DFT results

| crystal | space group | system | method | remark | result |
|---|---|---|---|---|---|
| diamond cubic silicon | - | In-Ga pair (In_Si–Ga_Si), net spin 0 μB at charge 0 and 1 μB at charge -1 | HISS | such values missed their lab check | Eem for electron capture at q = 0 (vertical, if radiative) 0.32 eV; Franck-Condon photoionization energy for electron release from charge -1 0.86 eV; vertical luminescence energy for valence-band hole capture, initial defect charge -1 0.56 eV; vertical optical transition energy for hole ionization at q = 0 1.10 eV |
| amorphous Si2N2O with one added W atom | - | charge +2, Fermi level at mid-gap, mean over cells' lowest sites | HSE06 on r2SCAN geometries | not checked against measurements; a learned potential made the glass; the guest binds to a flaw of the glass in some cells | solution energy relative to an isolated W atom -2.76 eV |
| InMe3 adsorbed on β-Si3N4(0001) with 6.0 Si-H and 6.0 NH per nm² | - | coverage 0.67 per nm², intact | r2SCAN+rVV10 | - | adsorption-induced deformation energy of the surface 0.09 eV; molecular deformation energy on adsorption 0.11 eV; adsorbate-surface interaction energy E_int at the adsorbed geometry -1.05 eV; ΔEc,nl on adsorption (nonlocal dispersion term) -0.37 eV |
| Al3Ru2 | I4/mmm, No. 139 | migration of the Ru vacancy, self-diffusion, rich limits set by the pure elements or spontaneous vacancies, ignoring other compounds | PBEsol on r2SCAN geometries | the same calculation in r2SCAN missed its lab check; diffusion in real samples may be far faster | activation energy for diffusion including vacancy formation in the ruthenium-rich limit 5.50 eV; activation energy for diffusion including vacancy formation in the aluminum-rich limit 3.83 eV |
| AlN(10-10) with coadsorbed OH and H, one on each first-layer Al and N atom, respectively | - | N atom (in C6H18N3Ti; bonded to 2 C and Ti; one of 3 alike) of the adsorbed product of the step O-H* + Ti(NMe2)4 → O-Ti(NMe2)3* + HNMe2, coverage 1.08 per nm² | r2SCAN ΔSCF on r2SCAN+rVV10 geometries | its lab check passed, but had no case like this; the surface is metastable, as it has a lower form; the product may have lower forms | N 1s core ionization energy (relative to the vacuum level of the surface with no adsorbate, calibrated using one experimental peak) 402.84 eV; EB(N 1s) − EB(substrate N 1s) 1.06 eV; N 1s core-level shift excluding final-state screening, relative to the same line of the substrate 0.65 eV; screening component of the substrate-referenced nitrogen 1s binding-energy shift 0.41 eV |
| 4H-silicon carbide | - | vacancy-Si pair (v_C–Si_C), in its lowest form at each charge | HSE06 | not checked against measurements | defect relaxation volume for q = 0 12.3 Å³; formation energy sensitivity to equibiaxial tensile strain in the (001) plane for the defect with charge 0, ∂E_form/∂ε -358 meV/%; strain derivative of the defect formation energy for uniaxial stress along [100] (tensile strain positive), charge state 0, minimum over defect orientations -213 meV/%; rate of change of the formation energy with uniaxial-stress tensile strain along [100], q = 0, highest value over orientations 0 meV/% |
| zirconium silicate | I41/amd, No. 141 | N-La pair (N_O–La_Zr), charge +1, spin 1/2, about C1 symmetry, nucleus: O with 1 N at 1.37 Å, 1 Si at 1.75 Å and 1 Zr at 2.28 Å, 1.37 Å from the atom with the most spin | HSE06 | a lower, rearranged state exists | ¹⁷O HFC principal value Aii (lowest in magnitude) 7.38 MHz; principal component of A(¹⁷O) with the second-largest magnitude 10.5 MHz; ¹⁷O A-tensor eigenvalue of largest magnitude -71.4 MHz; core-polarization contribution to the ¹⁷O isotropic hyperfine coupling constant 20.2 MHz |
| amorphous indium zinc oxide with an atomic In:Zn ratio of 1:3 | - | Zn atom (bonded to 4 O; 3.73 Å from the defect) at an O vacancy holding one H (charge -1; as H on metal; the missing O was bonded to 1 In and 3 Zn; nearest metals Zn at 1.9 Å, Zn at 2.1 Å, Zn at 2.1 Å, In at 2.2 Å and Zn at 3.1 Å) | HSE06 on r2SCAN geometries | such values missed their lab check; a learned potential made the glass; it may ionize in a larger cell; metals trap two of the electrons, and in HSE06 such forms are almost never as stable as charge +1 | C_Q (e²qQ/h) of ⁶⁷Zn 19.2 MHz |
| COH_ads → CO_ads + H_ads on aluminum-terminated NiAl(100) | - | - | RPBE//rev-vdW-DF2 | only an estimate, as no saddle converged | Ea from the adsorbed reactant 1.04 eV |
| first transition state in the aqueous cleavage of the Al-N bond of AlCl2(H2O)-NHAl(OH)2(H2O) (a cluster model of AlN) by H2O2 (keeping its O-O bond) | - | 3 further explicit waters, etchant at 1 mol/L, a path on which the metal first binds the new group; at this point: Al-O forms and H transfer | ωB97M-V/SMD//B3LYP-D4 | - | Wiberg bond index of the Al–N bond to the leaving group 0.49; charge of the central Al in Knizia's intrinsic atomic orbital scheme 1.19 e; IAO charge on the leaving N -1.03 e; Wiberg bond index of the forming Al–O bond 0.30 |
| initially bare Al(111), then modified (added O: 7.3 per nm²) | - | recoil ejection of O from the surface, kick along the outward normal to the O atom, which has 3 O-Al bonds to the surface and is outermost, 0.83 nm² cell at 0 K | RPBE on r2SCAN geometries | the same calculation in r2SCAN missed its lab check on differences between elements' cohesive energies | energy cost of removing a neutral oxygen atom with all atomic positions fixed 7.58 eV |
| fluorinated α-phase Al2O3(0001) with 15.3 F per square nanometre | - | reaction Al* + 3 F* + 3 CF3COOH(g) → Al vacancy + Al(CF3COO)3(g) + 3 HF(g) at a top Al atom (originally bonded to 3 O and 3 F), 1.37 nm² cell | rev-vdW-DF2//r2SCAN+rVV10 | r2SCAN+rVV10 missed its lab check on which materials etch | total reaction energy per atom removed 4.13 eV |
| zincblende gallium phosphide | - | Te-O pair (Te_P–O_P), charge +1, spin 1/2, about C1 symmetry, nucleus: P with 4 Ga at 2.34 to 2.36 Å, 2.36 Å from the atom with the most spin | DD-PBE0 on HSE06 geometries | this charge is never the stable one | net spin within the atom's Voronoi cell 0.050 electrons |
| amorphous oxide with a metal composition of In:Ga:Zn = 3:1:1 | - | O atom (bonded to 1 In, 1 Ga and 2 Zn; 3.42 Å from the defect) at an O vacancy (charge 0; the missing O was bonded to 2 In and 2 Zn; nearest metals In at 1.6 Å, In at 1.8 Å, Zn at 2.3 Å, Zn at 2.5 Å and Zn at 3.2 Å) | HSE06 on r2SCAN geometries | such values missed their lab check; a learned potential made the glass; includes a lasting rearrangement of the glass | oxygen-17 quadrupolar coupling C_Q -2.75 MHz |
| wurtzite gallium nitride | - | vacancy-S pair (v_Ga–S_N), in its lowest form at each charge | DD-r2SCAN | not checked against measurements | lowest eigenvalue of the elastic dipole tensor in charge state -1, with the Fermi level at the VBM (positive for lattice expansion) 7.4 eV; intermediate principal component of the defect elastic dipole in charge state -1, Fermi energy at the valence-band maximum, positive for a defect that expands the host 11.4 eV; largest eigenvalue of the defect force-dipole tensor at charge -1, with the Fermi level at the valence band edge (positive when the defect expands the lattice) 16.7 eV |
| single C adatom on clean GaAs(110) | - | - | PBEsol | not checked against measurements; the adatom is metastable, as it's lower once it enters or rearranges the surface | E_ads (vs. isolated atom, negative = bound) -4.726 eV |
| amorphous gallium zinc oxide with an atomic Ga:Zn ratio of 2:1 | - | O atom (bonded to 2 Ga and 1 Zn; 2.73 Å from the defect) at interstitial H (charge +1; as a hydroxyl; nearest metals Ga at 2.4 Å, Zn at 2.5 Å, Zn at 2.6 Å, Ga at 2.8 Å and Ga at 3.1 Å) | HSE06 on r2SCAN geometries | such values missed their lab check; a learned potential made the glass | oxygen-17 quadrupolar coupling C_Q 4.98 MHz |
| ALD surface step N2H4* + F* → NH2NH* + HF* on Ru(0001) with 11.8 nm⁻² of preadsorbed F | - | 1.02 nm² cell | harmonic transition-state theory on optB88-vdW//rev-vdW-DF2 | the same calculation in rev-vdW-DF2 missed its lab check on clean surfaces' barriers | log10 of the site-normalized forward rate constant in s⁻¹ at unit coverages, 200 °C 2.3; log10 of the site-normalized forward rate constant in s⁻¹ at unit coverages, 300 °C 4.2; log10 of the site-normalized forward rate constant in s⁻¹ at unit coverages, 400 °C 5.5 |
| one N atom replacing one O atom in amorphous Ga-Zn oxide (Ga:Zn atomic ratio 1:2) | - | at an O site originally bonded to Ga at 1.86 Å, Ga at 1.88 Å, Zn at 1.96 Å | HSE06 | a learned potential made the glass; not checked against measurements, and a related check on crystals missed; a single hole may be bound too weakly; one site in one model | effective correlation energy U 0.38 eV |
| amorphous SiO2 between Mo(110) electrodes with 1.8 more O per nm² | - | added C atom (bonded to 5 Mo at 1.96 to 2.50 Å; 0.3 Å outside the electrode's outer plane) at interstitial C (0.3 Å outside the electrode's outer plane) in a stack | LAK ΔSCF on r2SCAN geometries | atoms' shifts narrowly missed their lab check; one small model of the interface; the stack has a lower, rebuilt form; the oxide's binding energies are probably too high | Fermi-level-referenced C 1s binding energy (calibrated with one measured line) 282.69 eV |
| monoclinic zirconium dioxide | P21/c, No. 14 | Ta-Al pair (Ta_Zr–Al_Zr), charge -1, spin 1/2, about C1 symmetry, nucleus: Ta with 7 O at 2.02 to 2.23 Å, part of the defect and with the most spin | DD-PBE0 on HSE06 geometries | - | net spin within the atom's Voronoi cell 0.582 electrons |
| the aqueous cleavage of the Hf-O bond of Hf(OH)3-OHf(OH)3 (a cluster model of HfO2) by HF2⁻ | - | no further explicit waters, etchant at 1 mol/L, a path on which the metal first binds the new group | ωB97M-V/C-PCM//B3LYP-D4 | this method missed its lab check; a lower path may exist; the metal has fewer neighbors than in many solids, so may react far more easily than its film; the metal may hold too few waters; with so few waters the barrier may be far off; ωB97M-V's barriers on metals are below measured ones; forms with a further bridge, which can be much lower, were left out | Gibbs free energy barrier at 25 °C (largest rise from the reactants or any preceding minimum) 76.9 kJ/mol; log₁₀(k_TST/s⁻¹) per bond (25 °C, [etchant] = 1 M) -0.7 |
| SiBr4 + SiHCl → SiHBrClSiBr3 (insertion, gas phase) | - | - | PBE0-D3(BJ)//ωB97X-D3(BJ) | the same calculation in ωB97M-V missed its lab check on activation energies | ΔH‡(298 K) relative to separated reactants on the singlet surface -16.2 kJ/mol |
| a Ga vacancy near the interface of Si3N4 on the polar faces of Al0.25Ga0.75N | - | 3.9 Å into the Al0.25Ga0.75N from interface 2, the N face, (000-1), of Al0.25Ga0.75N against Si3N4, at a site bonded to 4 N | HSE06 | one site in one model; this method missed its lab check | 14N isotropic hyperfine interaction at the main spin-bearing atom, charge state +1 8.5 MHz |